DFT results

Co4HfTiSi4 in Cmmm; RPBE; mean density of states in a window of roughly ±0.2 eV centred on E$_{F}$: 0.570 states/eV per atom
Li$_{2}$ScTa in Pmm2, ε_[100] = -0.75%, uniaxial; PBEsol (remark: doubtful: the average over energy may be far from the value at the Fermi level itself, and can even change the other way); mean density of states in a window of roughly ±0.2 eV centred on E$_{F}$: 0.808 states/eV per atom